DFT results

Crystal, Space group, Theory, (ρλ)_max (worst transport axis) [×10⁻¹⁶ Ω m²]
Zr4BiSbP2, P-6m2, DFT-r2SCAN, 59.1